Cu$_7$Ag (Fm$\bar{3}$m)
functional: MACE-MPA-0 (machine-learned potential)
lowest zone-centre optic mode frequency (negative when imaginary): 83.39 cm-1

Al$_2$CS (P$\bar{4}$m2)
functional: r²SCAN
lowest zone-centre optic mode frequency (negative when imaginary): 236.7 cm-1
κ$_l$,avg (300 K): 92.23 W/m-K
basal-plane (⊥ c) lattice thermal conductivity at T = 300 K: 104.7 W/m-K
phonon thermal conductivity along the c-axis at 300 K: 67.32 W/m-K
lattice thermal conductivity (κ$_{xx}$ + κ$_{yy}$ + κ$_{zz}$)/3 at 300 K with one isotope per element: 94.71 W/m-K

Au2P2Se3O (Cm)
functional: r²SCAN+D3(BJ)
lowest zone-centre optic mode frequency (negative when imaginary): 56.74 cm-1

ScAgIn2 (Fm-3m)
functional: HSE03
lowest zone-centre optic mode frequency (negative when imaginary): 82.34 cm-1

Ca2SF2 (P-3m1), +3% shear strain between [0001] and [1-100]
functional: HSEsol
lowest zone-centre optic mode frequency (negative when imaginary): 154.8 cm-1

PbCdSn$_2$S$_4$ (P2/m)
functional: MACE-MPA-0 (machine-learned potential)
lowest zone-centre optic mode frequency (negative when imaginary): 24.99 cm-1

YTiF$_6$ (Fm$\bar{3}$m)
functional: LDA
lowest zone-centre optic mode frequency (negative when imaginary): -36.24 cm-1

YHf2N3 (P-3m1), +2% uniaxial strain along [0001], other dimensions held
functional: SevenNet-0 (machine-learned potential)
lowest zone-centre optic mode frequency (negative when imaginary): 77.25 cm-1